Computed values

β-GaS in P63/mmc, +3% uniaxial strain along [11-20] by optB88-vdW -> strain-induced change in total energy 5.524 meV/atom, applied uniaxial stress (σ > 0 for tension) 2.595 GPa